Formula & Case & Method & Remark & Bader charge of the reacting W atom at the transition state [e] & Bader charge of the reacting O atom at the transition state [e] & Bader charge of the reacting Mo atom at the transition state [e] & Bader charge of the reacting Cl atom at the transition state [e] \\
\hline
W(110) with a (2×1) overlayer of 0.5 ML O in threefold hollow sites & reaction MoCl5 → MoCl4* + Cl* at a full inhibitor layer of butanethiol (bound by BuSH → C4H9S* + ½ H2; 5.3 per nm²), slab cell with a surface area of 1.70 nm² & r2SCAN+rVV10 & an inhibitor lifts off the surface, over an unknown barrier; an unconfirmed saddle; includes a rearrangement of the surface; the inhibitors move aside, over an unknown barrier & 0.72 & -1.08 & 1.85 & -0.58 \\